* Sr2GaTaO6 (space group P4/mcc): LDA (remark: doubtful: it includes the strain energy of another functional's geometry) ΔE_f -3.12 eV atom⁻¹
* WZrSeTe3 (space group P3m1): vdW-DF-cx (remark: doubtful: it includes the strain energy of another functional's geometry) ΔE_f -0.49 eV atom⁻¹
* BaPbTi2O6 (space group P4/mmm): PBE ΔE_f -2.69 eV atom⁻¹
* Gd3Pt8Sn3 (space group Pnnm): PBE+U ΔE_f -0.82 eV atom⁻¹
* NiFeSb (space group F-43m): PET-OMat-S (machine-learned potential) (remark: not the ground state) ΔE_f 0.02 eV atom⁻¹
* Sc3GaN4 (space group Pmmm): PBEsol ΔE_f -1.55 eV atom⁻¹
* W2ReS6O3 (space group Cmmm): r²SCAN (remark: doubtful: it includes the strain energy of another functional's geometry) ΔE_f -0.67 eV atom⁻¹
* PdCo5 (space group P-6m2): PET-OMat-S (machine-learned potential) ΔE_f 0.05 eV atom⁻¹
* LuNi4P2 (space group P42/mnm): SevenNet-l3i5 (machine-learned potential) ΔE_f -0.87 eV atom⁻¹
* CsInMoS4 (space group F-43m): PBE (remark: doubtful: it includes the strain energy of another functional's geometry) ΔE_f -0.50 eV atom⁻¹
* Re6SnGeC2 (space group P4/mmm): PET-OMat-S (machine-learned potential) ΔE_f 0.51 eV atom⁻¹
* La2MoSbSe2 (space group P-4m2): optB88-vdW (remark: doubtful: it includes the strain energy of another functional's geometry) ΔE_f -0.99 eV atom⁻¹
* HfTa2C3 (space group P-3m1): SevenNet-0 (machine-learned potential) ΔE_f -0.79 eV atom⁻¹
* SnMoTe4 (space group P3m1): rev-vdW-DF2 ΔE_f 0.01 eV atom⁻¹
* VSnS2Se2 (space group P3m1): MACE-MPA-0 (machine-learned potential) (remark: doubtful: it includes the strain energy of another functional's geometry) ΔE_f -0.47 eV atom⁻¹
* ReSTe (space group P-6m2): SevenNet-l3i5 (machine-learned potential) (remark: doubtful: it includes the strain energy of another functional's geometry) ΔE_f -0.03 eV atom⁻¹
* WNiSi2 (space group P4/mmm): PBEsol ΔE_f -0.21 eV atom⁻¹
* LiZrTa (space group P63/mmc): r²SCAN ΔE_f 0.40 eV atom⁻¹
* HfCrSb2 (space group P-3m1): PBEsol (remark: not the ground state) ΔE_f -0.19 eV atom⁻¹
* PtCoSi2 (space group P21/m): SevenNet-l3i5 (machine-learned potential) ΔE_f -0.63 eV atom⁻¹
* Pb3Hf2SnO9 (space group P3m1): r²SCAN (remark: doubtful: it includes the strain energy of another functional's geometry) ΔE_f -2.49 eV atom⁻¹
* ordered AlP0.375As0.625 (space group R3m): PBEsol ΔE_f -0.48 eV atom⁻¹
* InAgCu2 (space group P-3m1): WC ΔE_f 0.19 eV atom⁻¹
* ordered Hg0.5Zn0.5O (space group P3m1): SevenNet-l3i5 (machine-learned potential) ΔE_f -0.74 eV atom⁻¹
* ordered Ir2Ge0.5Si0.5 (space group R-3m): r²SCAN (remark: doubtful: it includes the strain energy of another functional's geometry) ΔE_f -0.29 eV atom⁻¹
* NaLaVO4 (space group I4mm), spins ferromagnetic: rSCAN (remark: doubtful: it includes the strain energy of another functional's geometry) ΔE_f -2.87 eV atom⁻¹
* CuPt-ordered In0.5Ga0.5Sb: PBE ΔE_f -0.12 eV atom⁻¹
* CdFeCr4S8 (space group F-43m): PBEsol (remark: not the ground state) ΔE_f -0.61 eV atom⁻¹
* WRe3S4Te4 (space group R3m): LDA ΔE_f -0.52 eV atom⁻¹
* InTaO4 (space group P-4m2): r²SCAN (remark: doubtful: it includes the strain energy of another functional's geometry) ΔE_f -2.48 eV atom⁻¹
* ZrMo3C2N2 (space group P-3m1): r²SCAN ΔE_f -0.30 eV atom⁻¹
* LiNbO3 (space group Pnma): LDA (remark: doubtful: it includes the strain energy of another functional's geometry) ΔE_f -2.88 eV atom⁻¹; vs expt.: LiNbO3 (R3c): formation enthalpy -1338 kJ/mol